Relaxed structures from a DFT study of interstitial H near the interface of amorphous Al2O3 on bixbyite In2O3(001)

They can include metastable forms and reference structures, such as a clean host or a free molecule. Learned potentials proposed many of the starting structures, and made any amorphous part.

A periodic cell (Al44HIn48O138, charge -1), relaxed in r2SCAN:
231
Lattice="10.1571 0 0 0 10.1571 0 0 0 26.5713" pbc="T T T"
O 6.569 3.924 0.19
O 1.928 4.601 0.316
O 3.738 9.426 0.499
In 2.618 7.717 1.02
In 7.918 2.631 1.134
In 0.045 4.962 1.054
In 5.242 5.334 1.091
In 0.231 9.835 1.055
In 2.761 2.807 1.163
In 7.61 7.693 1.159
In 5.291 0.472 1.271
O 9.328 1.21 2.114
O 1.145 6.415 2.184
O 6.311 9.035 2.157
O 4.203 3.989 2.261
O 3.973 6.717 2.315
O 8.772 4.102 2.489
O 6.737 6.254 2.519
O 9.058 8.63 2.471
O 1.659 9.148 2.46
O 3.661 1.312 2.56
O 6.513 1.67 2.638
O 1.404 3.564 2.672
In 7.823 0.073 3.335
In 2.636 5.191 3.308
In 5.497 7.671 3.64
In 9.996 2.648 3.677
In 0.449 7.742 3.676
In 4.914 2.63 3.752
In 2.659 0.13 3.984
In 7.763 5.182 4.032
O 3.998 8.674 4.743
O 6.432 3.631 4.832
O 9.084 6.771 4.811
O 8.743 1.232 4.875
O 1.341 1.668 4.852
O 3.645 4.104 4.924
O 1.72 6.313 4.892
O 6.781 9.142 4.862
O 1.248 9.077 5.237
O 4.09 1.295 5.295
O 9.194 3.997 5.26
O 6.303 6.396 5.253
In 0.145 0.463 6.226
In 2.68 2.673 6.224
In 7.77 2.658 6.22
In 5.207 4.858 6.235
In 0.144 5.55 6.215
In 2.667 7.738 6.207
In 7.735 7.738 6.208
In 5.224 9.92 6.19
O 6.328 1.324 7.181
O 1.255 4.017 7.21
O 4.09 6.404 7.205
O 9.168 9.086 7.18
O 3.633 9.172 7.542
O 1.707 1.255 7.592
O 6.79 4.087 7.561
O 8.722 6.329 7.558
O 6.4 8.716 7.632
O 9.104 1.696 7.65
O 4.011 3.632 7.687
O 1.327 6.786 7.654
In 7.739 0.135 8.397
In 2.671 5.216 8.43
In 4.849 7.766 8.746
In 0.488 2.677 8.759
In 5.565 2.672 8.768
In 9.938 7.758 8.754
In 2.672 0.14 9.099
In 7.753 5.222 9.086
O 6.403 6.804 9.837
O 6.782 1.255 9.945
O 4.005 1.71 9.93
O 9.104 3.643 9.864
O 1.315 8.739 9.884
O 8.711 9.192 9.937
O 1.701 4.107 9.984
O 3.618 6.361 9.966
O 6.354 4.043 10.304
O 9.176 6.417 10.332
O 4.079 9.131 10.317
O 1.241 1.343 10.359
In 5.18 0.517 11.325
In 2.666 2.663 11.34
In 7.771 2.694 11.272
In 0.123 4.861 11.292
In 5.237 5.592 11.274
In 2.669 7.805 11.293
In 7.714 7.778 11.275
In 0.107 9.978 11.299
O 4.125 4.02 12.158
O 6.27 9.12 12.231
O 1.216 6.418 12.326
O 9.165 1.357 12.37
O 6.408 1.804 12.636
O 8.732 4.108 12.631
O 6.785 6.357 12.604
O 9.083 8.755 12.641
O 1.339 3.636 12.743
O 4.016 6.866 12.68
O 1.673 9.176 12.657
O 3.61 1.292 12.842
In 7.662 0.123 13.425
In 2.714 5.261 13.361
In 0.393 7.727 13.797
In 4.908 2.733 13.854
In 9.969 2.725 13.911
In 5.498 7.744 13.93
In 7.852 5.308 14.143
In 2.549 0.058 14.279
O 3.791 4.241 14.792
O 8.901 6.983 14.863
O 6.967 8.96 14.88
O 4.146 9.038 15.004
O 1.051 1.416 15.068
O 6.7 3.573 15.079
O 8.664 1.133 15.193
O 5.783 1.24 15.201
O 6.081 6.144 15.25
O 2.123 6.303 15.215
O 9.322 4.169 15.322
O 1.092 8.914 15.429
Al 7.234 2.003 15.783
Al 7.996 8.081 15.944
Al 4.762 0.137 16.093
Al 10.125 0.188 16.085
O 3.325 1.166 16.263
Al 6.024 4.743 16.262
Al 3.046 4.937 16.262
O 1.584 3.885 16.387
Al 1.672 7.316 16.646
Al 1.898 2.106 16.712
Al 0.038 4.785 16.704
O 9.132 9.073 16.911
O 4.614 4.088 17.094
O 0.113 6.515 17.173
O 7.066 7.61 17.349
O 7.458 4.88 17.387
O 0.602 1.111 17.517
O 7.287 2.074 17.546
O 2.858 6.14 17.606
O 5.584 9.899 17.572
O 1.466 8.515 17.993
O 9.753 3.952 18.298
O 2.422 2.8 18.443
Al 7.993 3.472 18.42
Al 7.598 6.329 18.394
Al 9.872 8.158 18.351
Al 4.152 3.191 18.533
Al 5.86 8.312 18.576
Al 6.494 0.831 18.72
O 4.14 8.031 18.975
Al 0.747 0.764 19.266
O 4.981 1.802 19.334
Al 1.084 3.626 19.34
Al 2.591 8.755 19.329
Al 3.328 6.218 19.378
O 6.209 6.616 19.379
O 8.918 6.96 19.43
O 4.282 4.546 19.624
O 6.831 9.427 19.596
O 9.751 9.575 19.574
O 2.438 0.314 19.711
O 6.933 3.943 19.72
O 7.708 1.486 20.02
O 0.292 2.252 20.18
O 1.871 4.93 20.209
O 2.097 7.366 20.283
Al 5.942 5.355 20.585
Al 8.273 9.884 20.635
Al 3.929 1.051 20.755
Al 6.528 2.619 20.94
O 4.251 6.261 21.123
Al 8.601 6.8 21.245
Al 3.707 4.265 21.393
O 3.105 2.51 21.491
Al 9.295 2.337 21.624
Al 1.683 6.185 21.641
O 5.545 1.286 21.715
O 7.299 5.741 21.725
O 3.699 9.569 21.698
O 5.458 4.003 21.789
O 8.032 8.423 21.751
O 9.225 0.593 21.991
O 10.071 6.118 22.005
Al 3.991 7.775 22.028
O 7.776 3.029 22.127
O 0.185 3.414 22.585
O 2.531 4.699 22.66
O 2.446 7.393 22.807
Al 1.885 2.901 22.858
O 1.538 1.004 22.981
Al 6.862 4.352 23.121
O 5.365 7.864 23.102
Al 2.979 0.011 23.199
Al 7.042 8.416 23.257
Al 0.041 0.103 23.389
Al 9.973 4.995 23.447
Al 5.769 1.239 23.463
O 0.166 8.599 23.944
O 7.031 10.139 23.878
O 4.16 0.92 24.115
O 6.143 2.807 24.154
O 8.395 4.761 24.154
O 6.014 5.566 24.229
O 7.967 7.457 24.414
Al 1.828 7.666 24.511
O 1.763 3.185 24.64
O 0.936 5.894 24.551
O 2.588 9.304 24.636
O 9.537 1.076 24.768
Al 5.073 7.051 24.88
Al 2.505 4.92 25.242
Al 7.483 5.869 25.261
O 3.281 6.737 25.33
H 5.383 8.617 25.332
Al 7.969 0.354 25.364
Al 9.497 7.8 25.381
Al 0.535 2.259 25.556
Al 5.36 3.132 25.696
Al 3.28 0.381 25.776
O 4.14 4.362 25.785
O 0.949 8.054 26.3
O 8.681 9.169 26.317
O 6.209 6.691 26.405
O 1.627 1.157 26.51
O 6.952 1.154 26.493
O 4.291 1.83 26.48
O 9.627 3.197 26.546
O 8.865 6.361 26.5

A periodic cell (Al44HIn48O138, charge -1), relaxed in r2SCAN:
231
Lattice="10.1571 0 0 0 10.1571 0 0 0 26.5713" pbc="T T T"
O 6.615 4.087 0.071
O 1.948 4.501 0.16
O 3.877 9.469 0.189
In 2.623 7.732 0.949
In 0.109 4.943 1.065
In 0.2 9.829 1.111
In 7.886 2.692 1.155
In 5.345 5.432 1.228
In 7.617 7.719 1.171
In 5.28 0.528 1.27
In 2.727 2.866 1.256
O 9.312 1.245 2.092
O 1.196 6.439 2.124
O 6.308 9.074 2.117
O 4.239 4.033 2.232
O 4.003 6.796 2.28
O 1.74 9.154 2.375
O 3.652 1.33 2.498
O 8.762 4.143 2.474
O 6.786 6.314 2.514
O 9.081 8.65 2.462
O 6.503 1.729 2.609
O 1.373 3.677 2.658
In 2.68 5.269 3.347
In 7.829 0.121 3.353
In 9.995 2.69 3.7
In 5.513 7.745 3.683
In 0.484 7.752 3.672
In 4.936 2.674 3.777
In 2.671 0.157 3.989
In 7.802 5.222 4.069
O 3.999 8.725 4.748
O 1.369 1.716 4.819
O 6.461 3.675 4.831
O 9.109 6.809 4.804
O 6.79 9.185 4.849
O 8.758 1.275 4.872
O 3.672 4.142 4.905
O 1.735 6.365 4.888
O 6.329 6.437 5.235
O 1.254 9.119 5.193
O 4.107 1.335 5.258
O 9.226 4.034 5.263
In 0.168 0.5 6.231
In 2.7 2.71 6.236
In 7.792 2.701 6.246
In 0.168 5.585 6.243
In 2.681 7.79 6.231
In 7.766 7.78 6.221
In 5.239 9.974 6.214
In 5.235 4.907 6.253
O 6.344 1.37 7.191
O 1.284 4.054 7.226
O 4.114 6.449 7.209
O 9.201 9.122 7.185
O 3.659 9.219 7.55
O 1.733 1.286 7.585
O 6.815 4.134 7.573
O 8.75 6.366 7.565
O 6.429 8.757 7.63
O 9.131 1.735 7.654
O 4.038 3.668 7.683
O 1.359 6.824 7.664
In 7.77 0.171 8.406
In 2.703 5.251 8.45
In 0.517 2.711 8.773
In 5.59 2.714 8.785
In 4.886 7.801 8.755
In 9.972 7.796 8.767
In 2.701 0.182 9.111
In 7.792 5.255 9.101
O 6.441 6.836 9.848
O 9.146 3.684 9.889
O 1.35 8.773 9.902
O 6.82 1.292 9.955
O 4.037 1.754 9.96
O 1.742 4.141 10.021
O 3.662 6.384 9.991
O 8.74 9.229 9.953
O 6.39 4.071 10.334
O 4.112 9.162 10.327
O 1.275 1.384 10.375
O 9.221 6.452 10.353
In 5.228 0.539 11.314
In 7.824 2.724 11.28
In 0.177 4.904 11.315
In 5.28 5.624 11.288
In 2.702 7.831 11.298
In 7.75 7.802 11.278
In 0.137 10.012 11.298
In 2.697 2.699 11.366
O 4.165 4.059 12.226
O 6.302 9.143 12.245
O 9.222 1.39 12.401
O 1.27 6.442 12.369
O 6.463 1.819 12.637
O 6.833 6.377 12.626
O 8.809 4.131 12.67
O 4.05 6.908 12.71
O 9.109 8.784 12.661
O 1.694 9.206 12.674
O 1.431 3.676 12.834
O 3.646 1.336 12.885
In 7.707 0.151 13.419
In 2.787 5.306 13.421
In 4.973 2.777 13.82
In 0.413 7.757 13.791
In 10.028 2.746 13.933
In 5.539 7.787 13.919
In 7.925 5.332 14.165
In 2.569 0.086 14.269
O 4.083 4.461 14.898
O 8.965 6.992 14.918
O 6.986 9.01 14.888
O 6.757 3.602 15.045
O 4.163 9.089 15.033
O 1.093 1.423 15.128
O 8.704 1.136 15.219
O 5.809 1.313 15.207
O 6.211 6.244 15.288
O 2.125 6.276 15.273
O 9.384 4.157 15.398
O 1.129 8.908 15.46
Al 7.285 2.039 15.778
Al 7.973 8.069 15.927
Al 4.779 0.219 16.073
Al 10.137 0.177 16.102
Al 5.901 4.745 16.121
Al 3.112 4.991 16.325
O 3.368 1.228 16.367
O 1.682 3.904 16.457
Al 1.716 7.373 16.645
Al 1.908 2.104 16.771
Al 0.116 4.793 16.755
O 9.123 9.049 16.915
O 4.639 4.083 17.195
O 7.411 4.88 17.336
O 0.204 6.514 17.267
O 7.028 7.659 17.362
O 5.646 9.999 17.529
O 0.601 1.089 17.555
O 7.354 2.084 17.554
O 3.064 6.267 17.603
O 1.427 8.565 18.002
Al 7.409 6.297 18.349
Al 9.828 8.089 18.321
Al 7.996 3.537 18.369
O 9.783 3.971 18.367
O 2.404 2.778 18.547
Al 5.856 8.451 18.459
Al 4.131 3.188 18.595
Al 6.555 0.863 18.703
O 4.191 8.227 18.967
O 5.897 6.452 19.21
Al 0.717 0.664 19.276
Al 3.838 6.399 19.288
Al 2.569 8.722 19.3
O 5.008 1.802 19.398
O 8.73 6.929 19.404
Al 1.065 3.548 19.464
O 6.815 9.411 19.576
O 9.716 9.47 19.629
O 6.902 3.887 19.694
O 4.178 4.538 19.723
O 2.413 0.243 19.792
O 7.703 1.419 20.061
O 2.199 7.207 20.102
O 0.254 2.132 20.197
O 1.788 4.661 20.632
Al 5.885 5.237 20.587
Al 3.937 0.963 20.748
Al 8.206 9.821 20.661
Al 6.477 2.536 20.91
O 4.391 6.318 21.192
Al 8.476 6.789 21.212
Al 1.535 6.261 21.413
O 3.074 2.351 21.542
Al 3.609 4.159 21.483
Al 9.269 2.241 21.6
O 5.535 1.176 21.748
O 7.241 5.677 21.668
O 5.425 3.887 21.773
O 7.836 8.367 21.796
O 3.735 9.443 21.758
O 9.977 6.126 21.92
O 9.141 0.508 22.031
O 7.765 2.96 22.082
Al 3.983 7.673 22.208
O 0.194 3.325 22.567
O 2.331 7.237 22.717
Al 1.879 2.761 22.91
O 1.474 0.854 23.023
Al 6.902 4.214 23.067
O 2.799 4.403 23.052
Al 2.957 10.139 23.151
Al 9.919 4.922 23.331
Al 10.106 0.024 23.41
Al 6.909 8.28 23.364
Al 5.715 1.169 23.492
O 5.178 7.758 23.525
O 0.132 8.52 23.924
O 6.874 10.006 24.002
O 4.071 0.891 24.144
O 6.15 2.718 24.148
O 8.405 4.666 24.113
O 6.111 5.388 24.121
O 0.888 5.742 24.438
O 7.944 7.359 24.419
Al 1.665 7.464 24.444
O 2.652 9.111 24.551
O 1.711 2.947 24.677
O 9.456 1.016 24.776
Al 4.843 6.298 24.911
Al 2.425 4.702 25.003
H 3.462 8.74 24.96
Al 7.478 5.752 25.276
O 3.147 6.755 25.295
Al 7.894 0.347 25.404
Al 9.418 7.774 25.408
O 4.21 4.577 25.496
Al 0.44 2.181 25.608
Al 5.375 3.258 25.631
Al 3.247 0.662 25.813
O 0.904 7.968 26.218
O 6.033 6.736 26.259
O 8.612 9.148 26.311
O 1.582 1.076 26.502
O 6.898 1.216 26.493
O 4.254 2.046 26.451
O 9.582 3.197 26.546
O 8.802 6.328 26.512

A periodic cell (Al44HIn48O138, charge -1), relaxed in HSE06:
231
Lattice="10.1571 0 0 0 10.1571 0 0 0 26.5713" pbc="T T T"
O 9.642 3.236 0.026
H 9.627 0.88 0.13
O 6.55 4.045 0.123
O 1.996 4.565 0.288
O 3.916 9.495 0.358
In 2.675 7.81 0.925
In 0.101 4.974 1.078
In 7.589 7.765 1.113
In 0.153 9.851 1.132
In 5.338 0.596 1.244
In 7.945 2.672 1.152
In 2.749 2.806 1.19
In 5.372 5.436 1.246
O 4.219 4.061 2.231
O 1.19 6.458 2.157
O 6.322 9.113 2.161
O 4 6.81 2.31
O 9.263 1.332 2.373
O 1.694 9.198 2.404
O 8.758 4.193 2.499
O 6.783 6.366 2.522
O 9.053 8.682 2.478
O 3.663 1.36 2.553
O 6.484 1.759 2.651
O 1.405 3.635 2.691
In 2.652 5.26 3.289
In 7.807 0.166 3.396
In 0.468 7.775 3.645
In 5.507 7.784 3.65
In 9.993 2.736 3.745
In 4.908 2.697 3.759
In 2.651 0.185 3.98
In 7.783 5.245 4.056
O 6.438 3.697 4.845
O 9.101 6.828 4.818
O 3.995 8.744 4.755
O 1.346 1.718 4.873
O 3.654 4.155 4.912
O 1.727 6.367 4.882
O 6.77 9.198 4.881
O 8.711 1.266 5.009
O 6.312 6.456 5.234
O 1.246 9.128 5.207
O 4.094 1.35 5.289
O 9.192 4.059 5.293
In 0.146 0.505 6.247
In 2.688 2.72 6.23
In 5.214 4.913 6.231
In 0.159 5.607 6.223
In 2.667 7.79 6.2
In 7.745 7.79 6.215
In 5.217 9.98 6.212
In 7.766 2.708 6.262
O 6.319 1.368 7.212
O 1.265 4.063 7.216
O 4.091 6.449 7.199
O 9.179 9.122 7.197
O 3.635 9.207 7.548
O 1.715 1.295 7.602
O 6.784 4.137 7.573
O 8.727 6.371 7.564
O 1.334 6.83 7.649
O 6.403 8.761 7.635
O 9.108 1.736 7.704
O 4.02 3.679 7.682
In 7.748 0.174 8.41
In 2.676 5.254 8.429
In 4.857 7.797 8.745
In 0.5 2.713 8.773
In 5.562 2.712 8.78
In 9.943 7.791 8.761
In 2.674 0.168 9.107
In 7.768 5.252 9.095
O 6.407 6.826 9.837
O 4.013 1.732 9.934
O 9.115 3.679 9.881
O 1.323 8.763 9.891
O 8.717 9.216 9.941
O 6.784 1.289 9.952
O 1.711 4.135 9.986
O 3.63 6.39 9.961
O 6.368 4.069 10.307
O 9.19 6.442 10.335
O 4.082 9.155 10.316
O 1.253 1.366 10.367
In 5.195 0.533 11.321
In 2.679 2.685 11.343
In 7.78 2.714 11.277
In 0.137 4.883 11.302
In 5.243 5.608 11.272
In 2.681 7.822 11.296
In 7.721 7.795 11.273
In 0.115 9.999 11.299
O 4.134 4.038 12.162
O 6.286 9.138 12.225
O 1.236 6.426 12.347
O 9.169 1.368 12.373
O 6.42 1.811 12.634
O 8.752 4.116 12.633
O 6.796 6.365 12.597
O 9.092 8.772 12.632
O 1.354 3.649 12.745
O 4.026 6.869 12.677
O 1.678 9.186 12.651
O 3.623 1.301 12.838
In 7.669 0.122 13.428
In 2.738 5.263 13.379
In 0.387 7.744 13.782
In 4.92 2.718 13.854
In 9.995 2.717 13.905
In 5.522 7.728 13.921
In 7.867 5.295 14.141
In 2.569 0.046 14.271
O 3.815 4.218 14.8
O 8.918 6.964 14.844
O 6.989 8.932 14.871
O 4.172 9.029 14.968
O 1.059 1.387 15.056
O 6.716 3.552 15.08
O 8.678 1.103 15.191
O 5.806 1.22 15.193
O 6.112 6.119 15.241
O 2.16 6.257 15.242
O 9.339 4.141 15.316
O 1.111 8.882 15.417
Al 7.253 1.982 15.777
Al 8.007 8.043 15.94
Al 4.787 0.109 16.074
Al 10.148 0.144 16.074
O 3.344 1.132 16.224
Al 6.04 4.719 16.258
Al 3.059 4.893 16.277
O 1.598 3.836 16.393
Al 1.924 2.06 16.708
Al 0.051 4.738 16.707
Al 1.682 7.254 16.665
O 9.152 9.028 16.899
O 4.638 4.066 17.111
O 0.114 6.47 17.173
O 7.474 4.849 17.387
O 7.082 7.568 17.353
O 0.655 1.036 17.506
O 7.298 2.035 17.538
O 2.851 6.08 17.629
O 5.579 9.861 17.568
O 1.478 8.458 18.008
O 9.767 3.902 18.294
Al 9.876 8.101 18.345
O 2.464 2.75 18.437
Al 8.003 3.434 18.406
Al 7.611 6.289 18.406
Al 4.181 3.174 18.557
Al 5.862 8.255 18.571
Al 6.51 0.781 18.705
O 4.15 7.953 18.956
Al 0.776 0.665 19.247
Al 1.108 3.562 19.332
Al 2.616 8.679 19.342
O 5.013 1.778 19.365
Al 3.333 6.167 19.399
O 6.226 6.564 19.392
O 8.924 6.919 19.444
O 6.826 9.374 19.578
O 9.75 9.502 19.564
O 6.936 3.879 19.703
O 4.298 4.535 19.652
O 2.473 0.23 19.75
O 7.72 1.415 20.001
O 0.314 2.157 20.113
O 1.887 4.879 20.193
O 2.12 7.305 20.299
Al 5.963 5.291 20.595
Al 8.254 9.794 20.628
Al 3.952 0.99 20.782
Al 6.508 2.537 20.903
O 4.306 6.239 21.204
Al 8.598 6.749 21.27
Al 3.727 4.215 21.417
Al 9.293 2.235 21.523
O 3.121 2.464 21.494
Al 1.685 6.144 21.642
O 5.562 1.202 21.727
O 7.336 5.637 21.719
O 5.476 3.917 21.776
O 7.922 8.345 21.779
O 3.766 9.481 21.776
O 9.231 0.498 21.93
O 10.082 6.082 22.002
O 7.788 2.906 22.072
Al 4.018 7.696 22.199
O 0.178 3.384 22.396
O 2.507 4.666 22.641
Al 1.831 2.856 22.802
O 1.541 0.97 22.932
O 2.427 7.34 22.856
Al 6.993 4.191 23.079
Al 2.977 10.15 23.213
Al 0.035 0.073 23.348
Al 10.02 4.896 23.413
Al 6.999 8.263 23.355
Al 5.797 1.158 23.477
O 5.27 7.692 23.471
O 0.144 8.586 23.941
O 6.954 9.995 23.983
O 4.163 0.925 24.111
O 6.226 2.705 24.15
O 8.481 4.6 24.154
O 6.157 5.318 24.185
O 8.018 7.248 24.342
Al 1.782 7.717 24.541
O 9.484 1.117 24.603
O 1.539 3.249 24.551
O 0.87 5.903 24.551
O 2.562 9.346 24.664
Al 4.865 6.324 24.876
Al 2.33 4.896 25.171
O 4.116 4.558 25.273
Al 7.537 5.725 25.264
Al 8.029 0.335 25.398
O 3.169 6.796 25.43
Al 9.472 7.709 25.358
Al 0.468 2.2 25.589
Al 5.35 3.299 25.554
Al 3.317 0.507 25.742
O 8.486 8.978 26.201
O 6.035 6.713 26.271
O 0.897 8.047 26.303
O 1.83 1.333 26.415
O 4.375 2.03 26.447
O 8.805 6.298 26.541
O 7.045 1.149 26.559

A periodic cell (Al44HIn48O138, net moment 1 μB), relaxed in HSE06:
231
Lattice="10.1571 0 0 0 10.1571 0 0 0 26.5713" pbc="T T T"
O 9.623 3.074 0.099
O 6.431 4.051 0.082
O 1.923 4.461 0.214
O 3.899 9.47 0.323
In 2.721 7.745 0.929
In 0.305 9.722 1.002
In 7.729 2.781 1.104
In 0.101 4.942 1.103
In 7.631 7.767 1.143
In 5.299 0.55 1.239
In 2.746 2.794 1.225
H 9.897 2.013 1.308
In 5.356 5.467 1.265
O 9.679 1.323 1.988
O 1.194 6.431 2.132
O 6.312 9.079 2.141
O 4.226 4.036 2.215
O 4.015 6.782 2.331
O 1.769 9.126 2.39
O 3.695 1.338 2.531
O 8.735 4.091 2.468
O 6.824 6.344 2.506
O 9.089 8.771 2.462
O 6.558 1.715 2.61
O 1.389 3.649 2.663
In 2.671 5.249 3.335
In 7.774 0.082 3.386
In 5.516 7.745 3.692
In 0.493 7.764 3.655
In 4.924 2.678 3.772
In 10.041 2.736 3.772
In 2.685 0.146 3.985
In 7.797 5.226 4.065
O 8.78 1.275 4.787
O 1.383 1.7 4.846
O 6.46 3.667 4.813
O 9.108 6.816 4.783
O 4.006 8.72 4.759
O 3.674 4.13 4.903
O 1.731 6.359 4.878
O 6.775 9.169 4.882
O 6.329 6.423 5.227
O 1.264 9.113 5.188
O 4.116 1.328 5.266
O 9.209 4.047 5.268
In 0.176 0.479 6.225
In 2.711 2.695 6.249
In 7.776 2.688 6.23
In 0.171 5.595 6.237
In 2.681 7.774 6.224
In 7.76 7.763 6.232
In 5.22 9.961 6.235
In 5.228 4.896 6.25
O 6.352 1.355 7.178
O 1.281 4.044 7.201
O 4.105 6.435 7.199
O 9.192 9.113 7.171
O 1.726 1.272 7.588
O 9.129 1.718 7.602
O 6.806 4.118 7.552
O 8.744 6.353 7.552
O 1.347 6.816 7.65
O 6.415 8.746 7.632
O 3.646 9.198 7.551
O 4.039 3.661 7.678
In 7.765 0.159 8.402
In 2.691 5.239 8.441
In 0.505 2.697 8.758
In 5.582 2.697 8.783
In 4.87 7.785 8.761
In 9.96 7.781 8.769
In 2.683 0.158 9.116
In 7.779 5.236 9.092
O 6.424 6.812 9.834
O 6.803 1.278 9.936
O 4.026 1.722 9.933
O 9.123 3.651 9.861
O 1.336 8.752 9.896
O 8.734 9.206 9.929
O 1.717 4.119 9.98
O 3.643 6.378 9.966
O 6.38 4.057 10.301
O 9.2 6.425 10.325
O 4.092 9.144 10.319
O 1.257 1.358 10.353
In 5.204 0.524 11.321
In 2.687 2.675 11.342
In 7.792 2.704 11.278
In 0.148 4.872 11.296
In 5.257 5.597 11.276
In 2.69 7.813 11.303
In 7.731 7.785 11.27
In 0.126 9.993 11.301
O 4.144 4.029 12.165
O 6.297 9.13 12.222
O 1.242 6.418 12.346
O 9.181 1.362 12.377
O 6.428 1.802 12.631
O 8.764 4.112 12.63
O 6.806 6.36 12.597
O 9.098 8.765 12.628
O 1.365 3.641 12.746
O 4.035 6.864 12.681
O 1.683 9.181 12.66
O 3.629 1.297 12.842
In 7.68 0.119 13.423
In 2.745 5.26 13.375
In 4.926 2.721 13.848
In 0.393 7.738 13.779
In 10.002 2.718 13.905
In 5.527 7.735 13.917
In 7.879 5.3 14.136
In 2.575 0.046 14.272
O 3.835 4.239 14.806
O 8.923 6.971 14.854
O 6.988 8.946 14.873
O 4.174 9.033 14.981
O 1.066 1.387 15.066
O 6.726 3.558 15.078
O 8.683 1.107 15.198
O 5.805 1.236 15.207
O 6.127 6.137 15.242
O 2.142 6.256 15.243
O 9.348 4.146 15.321
O 1.112 8.875 15.431
Al 7.26 1.988 15.779
Al 8.002 8.052 15.936
Al 4.788 0.119 16.078
Al 10.145 0.151 16.076
O 3.347 1.138 16.248
Al 6.027 4.727 16.235
Al 3.057 4.912 16.272
O 1.607 3.844 16.413
Al 1.673 7.283 16.647
Al 1.923 2.063 16.706
Al 0.062 4.755 16.703
O 9.145 9.038 16.909
O 4.637 4.081 17.112
O 0.115 6.485 17.186
O 7.458 4.863 17.385
O 7.068 7.591 17.354
O 0.645 1.049 17.514
O 7.312 2.043 17.551
O 2.857 6.105 17.627
O 5.576 9.881 17.582
O 1.47 8.476 18.015
O 9.765 3.919 18.3
Al 9.871 8.111 18.34
Al 8.001 3.464 18.394
Al 7.594 6.305 18.39
O 2.462 2.747 18.455
Al 4.177 3.183 18.544
Al 5.863 8.282 18.569
Al 6.523 0.798 18.704
O 4.154 7.971 18.974
Al 0.771 0.675 19.247
Al 1.101 3.562 19.325
Al 2.609 8.688 19.336
O 5.027 1.803 19.376
Al 3.364 6.196 19.378
O 6.225 6.579 19.403
O 8.907 6.933 19.436
O 4.296 4.546 19.643
O 6.829 9.395 19.587
O 9.751 9.51 19.592
O 6.945 3.887 19.715
O 2.47 0.239 19.75
O 7.735 1.428 20.042
O 0.31 2.162 20.137
O 1.886 4.856 20.225
O 2.126 7.303 20.294
Al 5.949 5.289 20.584
Al 8.25 9.804 20.64
Al 3.936 0.999 20.756
Al 6.482 2.546 20.9
O 4.292 6.233 21.206
Al 8.565 6.76 21.234
Al 3.69 4.23 21.398
Al 9.238 2.234 21.504
O 3.101 2.462 21.492
Al 1.665 6.139 21.616
O 5.536 1.202 21.723
O 7.317 5.648 21.73
O 5.448 3.924 21.776
O 7.901 8.347 21.786
O 3.743 9.48 21.765
O 9.182 0.51 21.994
O 10.054 6.099 21.978
O 7.749 2.914 22.1
Al 3.988 7.699 22.169
O 0.127 3.371 22.441
O 2.475 4.657 22.659
Al 1.803 2.846 22.761
O 2.409 7.323 22.849
O 1.5 0.963 22.935
Al 6.948 4.216 23.067
Al 2.947 10.15 23.186
Al 6.949 8.277 23.328
Al 0.014 0.063 23.375
Al 9.957 4.928 23.367
Al 5.747 1.172 23.462
O 5.229 7.713 23.463
O 0.127 8.564 23.942
O 6.909 10.004 23.985
O 4.123 0.914 24.109
O 6.176 2.709 24.16
O 8.445 4.648 24.172
O 6.129 5.36 24.163
O 7.959 7.358 24.418
O 1.599 3.164 24.542
O 0.842 5.875 24.534
Al 1.774 7.697 24.516
O 2.519 9.338 24.636
O 9.501 1.039 24.757
Al 4.83 6.343 24.86
Al 2.297 4.856 25.106
O 4.07 4.575 25.216
Al 7.487 5.793 25.245
Al 7.95 0.333 25.372
O 3.143 6.805 25.444
Al 9.467 7.732 25.361
Al 0.49 2.219 25.534
Al 5.236 3.289 25.517
Al 3.257 0.466 25.725
O 6.017 6.723 26.264
O 0.902 8.033 26.301
O 8.646 9.119 26.289
O 4.25 2.011 26.415
O 1.633 1.157 26.473
O 8.795 6.319 26.537
O 7.007 1.147 26.555
